Simulation summary

| crystal | system | functional | remark | result |
|---|---|---|---|---|
| bare Ru(0001) | reaction HfCp(NMe2)3 → C11H22HfN3* + H* (by C-H scission; HfCp(NMe2)3 = (cyclopentadienyl)tris(dimethylamido)hafnium) at a full inhibitor layer of butanoic acid (bound by nPrCOOH → C4H7O2* + ½ H2; 6.3 per nm²), 1.57 nm² cell | rev-vdW-DF2//r2SCAN+rVV10 | not checked against measurements; a surface atom is drawn up, over an unknown barrier; from a constrained structure, not a true saddle | ΔE‡ relative to the separated reactants 7.71 eV; activation barrier relative to the adsorbed state 8.25 eV; ΔE‡ shift of the TS level by the inhibitor (inhibited − uninhibited, best site on each) 10.04 eV |
| amorphous Si3N4 with 4.3×10¹⁴ cm⁻² NH2 and 4.3×10¹⁴ cm⁻² NH | reaction N-H* + MoCl5 → N-MoCl4* + HCl at a full inhibitor layer of CF3C2H4SH (bound by CF3C2H4SH + NH2* → C3H4SF3* + NH3; 3.4 per nm²), supercell area of 1.16 nm² | HSE06-D3(BJ)//r2SCAN+rVV10 | not checked against measurements; from a constrained structure, not a true saddle; its edge-sharing tetrahedra may be unusually reactive; one patch of a glass that a learned potential made; the slab has a lower form | ΔE‡ relative to the separated reactants 0.47 eV; activation barrier relative to the adsorbed state 1.07 eV; ΔE‡ shift of the TS level by the inhibitor (inhibited − uninhibited, best site on each) 1.74 eV |
| a-SiO2 (4.1 OH/nm²) | reaction Mo(CO)6 → Mo(CO)5* + CO at a full inhibitor layer of (dimethylamino)trimethylsilane (bound by SiMe3(NMe2) + H* → SiC3H9* + C2H7N; 2.8 per nm²), less one molecule per cell,, supercell area of 1.45 nm² | ωB97M-V//r2SCAN+rVV10 | not checked against measurements; one patch of a glass that a learned potential made; the slab has a lower form | ΔE‡ relative to the separated reactants 0.64 eV; activation barrier relative to the adsorbed state 1.30 eV; ΔE‡ shift of the TS level by the inhibitor (inhibited − uninhibited, best site on each) 0.42 eV; ΔE, separated reactants → adsorbed products 0.30 eV; ΔE_rxn (separated reactants → separated products) 0.50 eV |
| W (110), bare | reaction WCl5 → WCl4* + Cl* at a full inhibitor layer of acetic acid (bound by AcOH → C2H3O2* + ½ H2; 7.4 per nm²), supercell area of 1.48 nm² | rev-vdW-DF2//r2SCAN+rVV10 | not checked against measurements; from a constrained structure, not a true saddle | ΔE‡ relative to the separated reactants 4.30 eV |
| H/O/TiN(111) with a full O layer on the next-layer N sites and an H:O ratio of 1:3, H sitting on O | reaction O-H* + HfCl4 → O-HfCl3* + HCl at a full inhibitor layer of trimethoxy(propyl)silane (bound by Si(nPr)(OMe)3 + H* → SiC5H13O2* + CH4O; 1.8 per nm²), less one molecule per cell,, supercell area of 1.62 nm² | rev-vdW-DF2//r2SCAN+rVV10 | not checked against measurements | ΔE‡ relative to the separated reactants -0.73 eV; activation barrier relative to the adsorbed state 0.57 eV; ΔE‡ shift of the TS level by the inhibitor (inhibited − uninhibited, best site on each) 0.16 eV; ΔE, separated reactants → adsorbed products -1.51 eV; ΔE_rxn (separated reactants → separated products) -1.19 eV |
| Cu (111), bare | reaction AlMe2(OiPr) → C5H12AlO* + H* (by C-H scission; AlMe2(OiPr) = isopropoxodimethylaluminium) at a full inhibitor layer of acetylacetone (enol) (bound by Hacac → C5H7O2* + ½ H2; 2.7 per nm²), supercell area of 1.48 nm² | rev-vdW-DF2//r2SCAN+rVV10 | not checked against measurements; the inhibitors move aside, over an unknown barrier | ΔE‡ relative to the separated reactants 1.01 eV; activation barrier relative to the adsorbed state 2.13 eV; ΔE‡ shift of the TS level by the inhibitor (inhibited − uninhibited, best site on each) 1.36 eV; ΔE, separated reactants → adsorbed products -0.84 eV |
| amorphous Al2O3 with 7.2 OH per nm² | reaction O-H* + MoO2Cl2 → O-MoO2Cl* + HCl at a full inhibitor layer of methanethiol (bound by MeSH + OH* → CH3S* + H2O; 4.5 per nm²), less one molecule per cell,, 1.11 nm² cell | optB88-vdW//r2SCAN+rVV10 | not checked against measurements; an unconfirmed saddle; one patch of a glass that a learned potential made; the slab has a lower form | ΔE‡ relative to the separated reactants -0.02 eV; activation barrier relative to the adsorbed state 1.35 eV |
| a-HfO2 (6.7 OH/nm²) | reaction Hf(NMe2)4 → HfC8H24N4(H)* (in which the surface's O-H bond parts, with what it took from the surface in brackets; Hf(NMe2)4 = tetrakis(dimethylamido)hafnium) at a full inhibitor layer of hexanethiol (bound by HexSH + OH* → C6H13S* + H2O; 4.2 per nm²), supercell area of 1.19 nm² | r2SCAN+rVV10 | not checked against measurements; one patch of a glass that a learned potential made | ΔE‡ relative to the separated reactants 0.99 eV; activation barrier relative to the adsorbed state 1.73 eV; ΔE‡ shift of the TS level by the inhibitor (inhibited − uninhibited, best site on each) 3.44 eV |